Simulation summary

Crystal  Space group  Theory  Remark  Energy of mixing from AuSb and AuIn in the P21/m structure [meV/atom]
Au$_{4}$In$_{3}$Sb  Cm, No. 8  PBEsol  doubtful: the cell and its end members may not have kept one structure  10.87